A sheet of SnAt2 (two layers, turned 180°, At over At) was studied in LDA+SOC, where its VBM depth below vacuum equals 5.03 eV. A sheet of PbAt2 (two layers, turned 180°, At over Pb) was studied in HISS+SOC, where its VBM depth below vacuum equals 5.61 eV. Within r2SCAN+D3(BJ), a two-dimensional crystal of Te$_2$As$_2$S (bilayer, parallel stacking, Te over Te) is found to have a VBM depth below vacuum of 4.88 eV. A two-dimensional crystal of LaFI$_2$ (bilayer, parallel stacking, I over I) was studied in HSE12, where its VBM depth below vacuum equals 7.37 eV. Within rev-vdW-DF2, a two-dimensional crystal of WSTe (remark: doubtful) is found to have a VBM depth below vacuum of 4.57 eV. Within LAK, a two-dimensional crystal of InGaSSe$_2$ (remark: doubtful) is found to have a VBM depth below vacuum of 4.82 eV. A two-dimensional crystal of Ca$_2$In$_2$S$_5$ (bilayer, 180° twist, S on top of S) was studied in HSE06+D3, where its VBM depth below vacuum equals 6.25 eV. Within vdW-DF-cx, a two-dimensional crystal of ZrSeHI (remark: doubtful) is found to have a VBM depth below vacuum of 4.46 eV.